Cl6 Li2 Re1 in R-3; r²SCAN+rVV10 (remark: not the ground state); formation energy -1.4 eV/atom
Ga1 S1 Se1 Tl1 in P3m1; PBE+D3(BJ); formation energy -0.4 eV/atom
Ge3Si in P3m1; r²SCAN; formation energy 0.0 eV/atom
Ga2 Ge2 Mg1 Na1 in P3m1; PET-OMat-S (machine-learned potential); formation energy -0.1 eV/atom
Pb1 S3 Ti1 in R3m; SevenNet-l3i5 (machine-learned potential) (remark: doubtful: it includes the strain energy of another functional's geometry); formation energy -0.8 eV/atom
Si8 Ti2 V1 Zr1 in Pmm2; r²SCAN; formation energy -0.5 eV/atom
KLaTi2O6 in Fm-3m; r²SCAN; formation energy -3.3 eV/atom
Mn2 O8 Ti1 V2 in P2<sub>1</sub>/c; PBE+U; formation energy -2.5 eV/atom
HfSi3C2Ge2 in P3m1; GGA-PBEsol; formation energy 0.1 eV/atom
Fe1 Mg1 Te2 in P-4m2; r²SCAN (remark: not the ground state; doubtful: it includes the strain energy of another functional's geometry); formation energy -0.4 eV/atom
Ba3Zr2O7 in I4/mmm; GGA-PBEsol; formation energy -3.3 eV/atom
Cd3 Ge1 S4 in R3m; GGA-PBE (remark: doubtful: it includes the strain energy of another functional's geometry); formation energy -0.4 eV/atom
SrHfSe3 in P4mm; AM05 (remark: doubtful: it includes the strain energy of another functional's geometry); formation energy -1.4 eV/atom
MgHgSe2 in P63mc; GGA-PBEsol (remark: doubtful: it includes the strain energy of another functional's geometry); formation energy -0.7 eV/atom
Al2 Mg1 O6 Sn1 in R32; GGA-PBEsol; formation energy -2.5 eV/atom
strontium aluminum niobate in P4/mmm; GGA-PBE; formation energy -3.0 eV/atom